Calculated properties

- CF4 on chlorinated m-HfO2(-111) with 2.3 on-top and 6.9 bridge-bonded Cl per nm², molecularly adsorbed at 0.76 per nm²: HSE06-D3//r2SCAN+rVV10 (remark: not checked against measurements) E_ads (negative for stable adsorption) -0.17 eV
- ZnO, Tc substituting for Zn, spin state with total moment 2 μB for defect charge +3 and 1 μB for defect charge +2: r2SCAN (remark: the spin is unsure; such values missed their lab check) lattice relaxation energy in charge state +3, starting from the relaxed structure of charge state +2 0.71 eV, Huang-Rhys parameter for charge state +3, from the relaxed geometry of charge state +2 19, energy of the effective phonon mode at charge +3, 1D configuration coordinate for the +3/+2 transition 32 meV, energy of the effective phonon mode at charge +2, 1D configuration coordinate for the +3/+2 transition 32 meV
- rutile GeO2 (P42/mnm) with F on 2.08% of the O sites (1.5×10²¹ cm⁻³), periodic array of neutral dopants, at the undoped r2SCAN lattice, no spin-orbit coupling: TASK on r2SCAN geometries (remark: not checked against measurements) Fermi level position above the CBM (pristine host, same electron density, compensating jellium) 1.218 eV
- volume diffusion of ruthenium in copper: r2SCAN (remark: this method missed its lab check) relative energy of substitutional Ru, referenced to the most stable Ru state there 0.00 eV, relative stability of the Ru_Cu–V_Cu pair (energy above the most stable Ru state there) 1.13 eV
- monoclinic ZrO2, H–Nb defect pair (H_i–Nb_Zr), charge +1, spin 1/2, about C1 symmetry, nucleus: O with 1 Nb at 2.08 Å and 3 Zr at 2.17 to 2.27 Å, 2.08 Å from the atom with the most spin: HSE06 ¹⁷O isotropic hyperfine coupling constant -0.64 MHz, electron–nuclear dipolar coupling constant T for ¹⁷O (A∥ = A_iso + 2T) -6.61 MHz, electric quadrupole interaction constant eQV_zz/h of O-17 -1.28 MHz, quadrupole asymmetry parameter 0.66, spin density integrated over the atom's Voronoi cell 0.048 electrons, p-orbital spin population in the atom's PAW sphere 0.019 electrons
- Nb_2 on the (101) surface of α-cristobalite SiO2 bearing 4.9 F atoms per nm², putative global minimum, unreacted with the surface: rev-vdW-DF2 (remark: the same calculation in r2SCAN+rVV10 missed its lab check; rests on an intact structure that is metastable against reacting with the surface; the program warned about an electronic state; a cluster changed between flat and heaped in this method; the flat form isn't level) average energy per atom needed to remove all atoms of the cluster from the surface to vacuum as free atoms 3.02 eV
- threefold-coordinated Ga with a dangling bond, bonded to two As and one O, near the interface of Al2O3 on the cation-terminated In0.5Ga0.5As(001) surface, 0.5 Å into the In0.5Ga0.5As from interface 1, the upper cation-terminated (001) face of In0.5Ga0.5As against Al2O3, total charge 0, reaction: Ga-H + H2O → Ga-OH + H2: r2SCAN (remark: one path at one site in one model; not checked against measurements) E_IS − [E(neutral passivated site) + E(H2O, gas)] -0.39 eV, transition-state energy relative to the isolated neutral passivated site and gas-phase H2O 0.77 eV
- transition state of the gas-phase ligand exchange Ta(N(CH3)2)5 + Si2H6 → TaH(N(CH3)2)4 + CH3N(CH3)SiH2SiH3, along the singlet reaction coordinate: ωB97X-D3(BJ) distance between the Ta and N atoms of the bond being broken 2.31 Å, MBO(Ta–N) for the breaking bond 0.39, distance between the Si and H atoms of the bond being broken 1.60 Å, MBO(Si–H) for the breaking bond 0.51, distance between the Ta and H atoms of the bond being made 1.96 Å, MBO(Ta···H) for the bond being formed 0.37
- decomposition of WO2Cl2* to WOCl2* + O* over silicon-terminated tetragonal WSi2(112) with preadsorbed chlorine (8.0 atoms/nm²), simulation cell of 1.24 nm² in the surface plane: optB88-vdW//rev-vdW-DF2 (remark: the same calculation in rev-vdW-DF2 missed its lab check on clean surfaces' barriers; the layer has a lower arrangement that the search missed; the surface itself rearranges; the layer rearranges into a higher form than its reference, and a lower one may exist; may include a further rebuilding of the surface) TS energy vs. gas-phase reactant 0.17 eV, transition-state energy relative to that on the clean surface, both referenced to the gas phase 2.11 eV
- Ir(111) (clean surface), C atom (bonded to 3 H and N; one of 4 alike) of intact adsorbed Hf(NEtMe)4, adsorption density 0.63 nm⁻²: RPBE ΔSCF on r2SCAN+rVV10 geometries (remark: not checked against measurements) core-level C 1s binding-energy shift (relative to C bonded to 3 H and N in gaseous Hf(NEtMe)4, a mean over 4 such atoms, after adding the adsorbate-free surface's work function) -0.80 eV
- theta-Al2O3, Hf–Ga defect pair (Hf_Al–Ga_Al), charge 0, spin 1/2, on the Al site with 4 O at a mean 1.77 Å and the Al site with 6 O at a mean 1.93 Å, about C1 symmetry, nucleus: O with 1 Al at 1.79 Å, 1 Ga at 1.87 Å and 1 Hf at 2.02 Å, 2.02 Å from the atom with the most spin: r2SCAN on HSE06 geometries (remark: this charge is never the stable one; in a test radical the isotropic part was over 25% off the all-electron value) ¹⁷O isotropic hyperfine coupling constant -79.6 MHz, electron–nuclear dipolar coupling constant T for ¹⁷O (A∥ = A_iso + 2T) -15.0 MHz
- reaction of F⁻(aq) with the low-k SiOCH model cluster Si(CH3)(OH)2-OSiH3 that breaks the Si–O bond, no further explicit solvent waters, etchant at 1 M, associative pathway: ωB97M-V/SMD//B3LYP-D4 (remark: this method missed its lab check; with so few waters the separated reactants lie too high, so the etchant seems too reactive) E_el(reactant complex) − E_el(separated reactants) -64.7 kJ/mol, ΔE_elec of TS1 (Si-F formation) vs. separated reactants -42.1 kJ/mol, adduct-intermediate electronic energy measured from the reactants at infinite separation -67.6 kJ/mol, second-step (Si–O bond scission) transition-state electronic energy relative to the reactants at infinite separation -35.5 kJ/mol, electronic energy of the product complex relative to the isolated reactants -53.0 kJ/mol
- 4H-SiC (space group P63mc), vanadium (V, which isn't a vacancy) on Si's site next to interstitial F, 4H polytype, charge +2, on the Si site with 4 C at 1.88 to 1.89 Å: r2SCAN average net Bader charge of 3 carbon atoms at a distance of 2.0 Å from the defect centre -2.28 e, Bader atomic charge at a single C site (distance to defect centre: 2.4 Å) -1.50 e, Bader atomic charge at a single C site (distance to defect centre: 3.0 Å) -2.52 e, average net Bader charge of 2 silicon atoms at a distance of 3.0 Å from the defect centre 2.74 e, average net Bader charge of 3 silicon atoms at a distance of 3.2 Å from the defect centre 2.70 e, average net Bader charge of 3 silicon atoms at a distance of 3.3 Å from the defect centre 2.75 e
- the aqueous oxidation of the Ge-Si bond of Ge(SiH3)2(OH)-SiH3 (a cluster model of SiGe) by H2O2 with F⁻, 3 further explicit waters, etchant at 1 mol/L, its parts already together, multistep oxidation: ωB97M-V/SMD//B3LYP-D4 (remark: this method missed its lab check) complexation free energy at 25 °C (reactant complex minus separated reactants) 7.6 kJ/mol, Gibbs free energy of the first transition state (Si-F bond formation) relative to the separated reactants at 25 °C 43.0 kJ/mol, IM1 Gibbs energy minus the sum of the isolated reactant Gibbs energies (bond unbroken, T = 25 °C) 12.1 kJ/mol, G(INT2) − G(separated reactants) at 25 °C (bond cleaved, no new bond in its place) 15.4 kJ/mol, ΔG(INT3) vs. separated reactants, bond cleaved with no group replacing it, T = 25 °C 2.0 kJ/mol, fourth transition-state free energy with respect to infinitely separated reactants (silicon–fluorine bond cleavage, 25 °C) 51.0 kJ/mol
- Ge(001)-(2×1) with all other surface sites capped by Cl, reaction GeCl4(g) → GeCl3* + Cl* (dissociative adsorption) at the two atoms of one dimer (bare Ge and bare Ge), 2.56 nm² slab cell: HSE06-D3(BJ)//r2SCAN+rVV10 (remark: r2SCAN+rVV10 missed its lab check on barriers) activation energy from the adsorbed state 0.56 eV, E_TS − E(separated reactants) -0.26 eV, ΔE‡_rev 1.76 eV, overall activation energy, largest rise from any state to a later one 0.56 eV
- solid Li2(hmds)2(C5H10O)2 (C5H10O has SMILES C1CCOCC1), molecular crystal, space group P21/c, 4 formula units per primitive cell: rev-vdW-DF2 mass density 1.071 g/cc, length of the crystallographic unique axis 19.600 Å
- parallel-aligned 2L GaSe under interlayer sliding from AbbA-BccB to AbbA-CaaC stacking, biaxial strain ε = -4%, site order: bottom to top, uppercase = anion: r2SCAN+rVV10 (remark: not checked against measurements; the shear stress is rough) maximum lateral force per unit area during interlayer sliding 236 MPa
- Au on Si's site with added H near the interface of HfO2/SiO2 on Si0.75Ge0.25(001) strained to Si, 3.0 Å into the Si0.75Ge0.25 from interface 1, the upper (001) face of Si0.75Ge0.25 against SiO2: r2SCAN (remark: one site in one model; not checked against measurements) binding energy of H relative to an interstitial H 6.6 Å into the Si0.75Ge0.25, E_F at the VBM of Si0.75Ge0.25 (positive = bound) 1.07 eV, E_bind(H) w.r.t. H_i 6.6 Å into Si0.75Ge0.25, positive if bound, E_F = E_midgap of Si0.75Ge0.25 1.18 eV, dissociation energy to interstitial H 6.6 Å inside the Si0.75Ge0.25, Fermi level at the bottom of the Si0.75Ge0.25 conduction band 0.82 eV
- Au interstitial in hydrogenated amorphous silicon carbonitride (a-SiCN:H, 39 at.% H), charge state 0, averaged over cells: r2SCAN (remark: the glass is a bond-switching model; charge or spin leaves the guest in some cells) Bader atomic charge of Au at the migration starting point -0.36 e, total magnetic moment in the initial state of migration 1 Bohr magnetons, distance from Au to its nearest atom at the start of migration 1.74 Å, strain energy of the glass in the initial state of migration 3.16 eV
- amorphous multicomponent oxide with In, Ga and Zn cations in a mole ratio of 4:1:1, O atom (neighbours Ga at 1.83 Å (which has 4 O), In at 2.05 Å (5 O), In at 2.14 Å (5 O); 2.46 Å from the defect) at an O vacancy holding one H (charge +1; as H on metal; the missing O was bonded to 2 In and 1 Ga; nearest metals Ga at 1.7 Å, In at 2.4 Å, In at 2.6 Å, In at 3.3 Å and In at 3.6 Å): LAK on r2SCAN geometries (remark: such values missed their lab check; a learned potential made the glass) oxygen-17 quadrupolar coupling C_Q 4.38 MHz, η (EFG) 0.29
- gas-phase abstraction from MoO2Cl2 by GeH3 to form MoO2Cl and GeH3Cl: transition-state theory with Eckart tunneling on PBE0-D3(BJ)//ωB97X-D3(BJ) (remark: not checked against measurements; part of the path wasn't followed, so the barrier may be higher; overstated, as the saddle lies below the reactants) log10 k at 100 °C (high-pressure limit, k in cm³ molecule⁻¹ s⁻¹) -11.9, log10 k at 200 °C (high-pressure limit, k in cm³ molecule⁻¹ s⁻¹) -12.3, log10 k at 300 °C (high-pressure limit, k in cm³ molecule⁻¹ s⁻¹) -12.6, log10 k at 400 °C (high-pressure limit, k in cm³ molecule⁻¹ s⁻¹) -12.7
- cubic AlP, O in an interstitial position, charge state q = 0: r2SCAN + T-matrix (remark: not checked against measurements; rough, as an atom is too loosely held to be harmonic; its structure depends on the supercell's size) lowest resonant phonon-scattering frequency, sharp or broad, from the scattering phase shifts 0.47 THz
- amorphous Ga2O3, O atom (neighbours Ga at 1.83 Å (which has 5 O), Ga at 1.89 Å (4 O), Ga at 1.94 Å (5 O); 3.16 Å from the defect) at an O vacancy holding one H (charge +1; as H on metal; the missing O was bonded to 3 Ga; nearest metals Ga at 1.7 Å, Ga at 2.1 Å, Ga at 2.3 Å, Ga at 3.3 Å and Ga at 3.3 Å): r2SCAN (remark: not checked against measurements; a learned potential made the glass; without the cell's charged background, about 0.2 eV higher per unit of positive charge; with the core hole its sign may differ) O 1s binding energy shift without final-state effects, relative to the O average in the defect-free film -0.28 eV, O 1s BE shift (initial state only, same atom, defective minus pristine) -0.77 eV
- gaseous Ga(OSiH3), name: (siloxo)gallium: G0W0@ωB97X-D3(BJ)//ωB97X-D3(BJ) electron binding energy of occupied level 1, numbered downward from the highest with degenerate levels taken together 10.0 eV
- GaAs, Ti substituting for Ga, charge 0, spin 1/2, about D2d symmetry, nucleus: As with 4 Ga at 2.45 to 2.46 Å, 6.18 Å from the atom with the most spin, mean of 4 alike: HSE06 (remark: the isotropic part lacks core polarization; in a test radical the isotropic part was over 25% off the all-electron value) ⁷⁵As isotropic hyperfine coupling constant a_iso -2.30 MHz, axial component T of the As-75 hyperfine tensor (A∥ = a_iso + 2T) -0.75 MHz
- bare rutile TiO2(110), ordered monolayer of the alcohol C8H18O (R-OH → RO* + H*, R = octyl, H* on a surface anion), 3.49 molecules per nm², 2 per cell: rev-vdW-DF2 (remark: this kind of calculation missed its lab check; sensitive to the slab's thickness; such tilts were far too large; protons moved, so the layer isn't quite the equation's product) mean polar angle of the tail axes w.r.t. the surface normal 55 deg
- amorphous ternary oxide containing indium and zinc in a mole ratio of 1 to 3, Zn atom (bonded to 4 O at 1.94 to 2.05 Å) (the higher in coupling of 2 such), defect-free quenched configuration #5: HSE06 on r2SCAN geometries (remark: such values missed their lab check; a learned potential made the glass) ⁶⁷Zn quadrupolar coupling constant C_Q 15.5 MHz
- reaction Ru(EtCp)(dmpd)* → Ru(dmpd)* + (EtCp)* on Ru(10-15) precovered with 5.9 CO per nm², 1.69 nm² cell, dmpd: 2,4-dimethylpentadienyl: harmonic transition-state theory on r2SCAN+rVV10//rev-vdW-DF2 (remark: the same calculation in rev-vdW-DF2 missed its lab check on clean surfaces' barriers; no saddle was found on the path; may be too fast, as any rise to the separated fragments isn't counted) log10(k_f/s⁻¹) at 200 °C 11.1, log10(k_f/s⁻¹) at 300 °C 11.8, log10(k_f/s⁻¹) at 400 °C 12.2
- amorphous ternary oxide containing indium and zinc in a mole ratio of 1 to 1, Zn atom (bonded to 5 O; to 4 O without the defect; 2.77 Å from the defect) at interstitial H (charge -1; as a hydroxyl; nearest metals Zn at 2.4 Å, Zn at 2.5 Å, Zn at 2.6 Å, Zn at 2.8 Å and In at 3.3 Å): LAK on r2SCAN geometries (remark: such values missed their lab check; a learned potential made the glass; it may ionize in a larger cell; metals trap two of the electrons, and in HSE06 such forms are almost never as stable as charge +1) ⁶⁷Zn quadrupolar coupling constant C_Q -23.7 MHz
- tetragonal P42/nmc Hf0.5Zr0.5O2 with Ge and Ce substituting 6.25% and 6.25% of the cations, respectively, zero stress, one Hf14Zr14Ge2Ce2O64 special quasirandom structure (SQS): r2SCAN+rVV10 effective number of nearest neighbors of Ge 4.0, average bond length l_av of Ge 1.790 Å, effective number of nearest neighbors of Hf 6.7, average bond length l_av of Hf 2.142 Å, effective number of nearest neighbors of Zr 6.9, average bond length l_av of Zr 2.161 Å
- tetragonal TiAlN2 (space group #141), I_i migration, in its equilibrium configuration I kicks out a host N atom and occupies its site: r2SCAN+rVV10 on rescaled r2SCAN geometries (remark: not checked against measurements; the small cell strains the interstitial, raising its energy; the small cell strains the saddle, raising its energy; a lower path may have been missed; reaching this path from the most stable site may cost more; by separate channels that join only at a higher energy) energy barrier to diffusion parallel to the (001) plane uncorrected for zero-point vibrations 4.06 eV, E_m in the (001) plane (incl. r2SCAN ZPE) 4.05 eV
- In at the Σ7 (321)[-111] symmetric tilt grain boundary in bcc Mo, A = 0.93 nm² per solute: RPBE (remark: only its sign in r2SCAN was checked against measurements) Rice-Wang ΔW_sep per solute, most favorable free-surface site on either side of the fracture (< 0 embrittling) -1.50 eV